DFT results

| crystal | space group | method | result |
|---|---|---|---|
| Tl₂Ba₂AgO₆ | C2/m, #12 | r²SCAN | electrons per atom (filled shells, Tl 6s) 1.0; band centre from the Fermi level (filled shells, Tl 6s) -7.08 eV; electrons per atom (filled shells, Tl 6p) 0.7; band centre from the Fermi level (filled shells, Tl 6p) -4.49 eV; electrons per atom (filled shells, Ag 4d) 9.3; band centre from the Fermi level (filled shells, Ag 4d) -4.44 eV |
| CaNi₂Pt₃ | P6/mmm, #191 | r²SCAN | energy of formation -0.50 eV per atom |
| α-cerium dicarbide | - | r²SCAN | interband ε2 (0.5 eV) 55; interband ε2 (0.75 eV) 62; interband ε2 (1 eV) 34; interband ε2 (1.25 eV) 23; interband ε2 (1.5 eV) 11; interband ε2 (2 eV) 7.4 |
| C₈H₁₇ClF₂N₃O₂P | P1̄, #2 | r²SCAN+rVV10 | mean Bader basin volume (C) 7.8 Å³; mean Bader basin volume (H) 6.3 Å³; mean Bader basin volume (P) 3.3 Å³; mean Bader basin volume (O) 17.7 Å³; mean Bader basin volume (N) 14.3 Å³; mean Bader basin volume (Cl) 31.5 Å³ |